Computed values

Pb4MgSnTe6 [P-3m1]
functional: PBE0
computed lowest direct band-gap energy E_dir: 1.571 eV

CdAg2SiSe4 [I-4]
functional: PBEsol
electron band mass: 0.10 m₀

ordered Mg0.5Zn0.5O [P3m1], [0001] axis strained uniaxially by -1%
functional: PBEsol
remark: doubtful: the differences between the cells may be largely numerical noise or rounding
electron band mass: 0.25 m₀

wurtzite zinc sulfide, biaxial ε_∥ = -3.6%, (11-20) plane
functional: PBE+D3
computed band gap: 2.55 eV
lab value: unstrained ZnS (2H, P63mc): band gap 3.91 eV (2 K, gap at Gamma)

RbGaCuAs2 [P-4m2]
functional: PET-OMAD-S (machine-learned potential)
formation energy: -0.20 eV atom⁻¹

Cu2CdWO4 [I4mm]
functional: PBEsol
V/N: 15.9 Å³/atom

InS (indium monosulfide), 2D slab, same cell size and shape as InSe
functional: LDA
computed band gap: 1.24 eV

Al2B2N3As [P3m1]
functional: rev-vdW-DF2
electronic density of states near the Fermi level (within about 0.2 eV): 0.078 states/eV per atom

Si [Ia-3]
functional: PET-MAD-S 1.6 (machine-learned potential)
Voigt–Reuss–Hill shear modulus: 64.39 GPa
Young's modulus E in the Hill approximation: 154.5 GPa
ΔE vs. the cubic diamond phase: 196.9 meV atom⁻¹
Hill-averaged Poisson ratio: 0.200
H_V (empirical estimate): 9.722 GPa
longitudinal sound velocity v_l (polycrystalline): 8.217 km/s
lab value: Si (Fd-3m): shear modulus 66.2 GPa, microindentation hardness 1150 kgf/mm², or 11.28 GPa; Si (cubic, Fd-3m): longitudinal speed of sound 8.98 km/s (0 K); Si (diamond, Fd-3m): Young's modulus 160 GPa, Poisson's ratio 0.22 (single crystal)

Zr2CS2 [I4/mmm]
functional: r2SCAN
remark: doubtful: it includes the strain energy of another functional's geometry
formation energy: -1.05 eV atom⁻¹

Nb2TaHf3C6 [P-3m1], biaxial ε_∥ = +2.4%, (11-20) plane
functional: PET-MAD-S 1.6 (machine-learned potential)
strain energy: 21.43 meV atom⁻¹
mean in-plane stress σ_∥ (positive = tensile): 11.72 GPa

NbTaO4 [Cmmm]
functional: PBE
density: 7.789 g/cc
mean nearest-neighbour distance: 2.031 Å
lattice parameter a: 7.029 Å
b-axis lattice constant: 7.036 Å
lattice parameter c: 2.913 Å
mean distance between the tantalum site and the 6 closest atoms: 2.049 Å